DFT results

| formula | system | functional | remark | result |
|---|---|---|---|---|
| cubic BN (F-43m) containing 1.3×10²¹ cm⁻³ substitutional Se on N sites (1.56% site fraction) | periodic charge-neutral doping, pristine r2SCAN lattice constants, SOC not included | TASK on r²SCAN geometries | the same calculation in HSE06 missed its lab check | Fermi level position with respect to the valence band edge (E_F − E_v) 5.670 eV; electron optical mass 0.401 m_0; ω_p (unscreened) 2.14 eV |
| heavily tantalum-doped β-Ga₂O₃ (C2/m) with dopants occupying 4.17% of the gallium sites (1.6×10²¹ atoms/cm³) | ordered array of neutral impurities, 6 nearest-neighbor O, pure host's r2SCAN lattice, local symmetry C_s, spin-orbit coupling neglected | TASK on r²SCAN geometries | the same calculation in HSE06 missed its lab check; the band is ill-defined, so it's taken as rigid; dopant states pin the Fermi level, so the carrier count is an estimate | Fermi level position with respect to the valence band edge (E_F − E_v) 5.273 eV; energy upshift ΔE of the fundamental absorption edge 1.228 eV |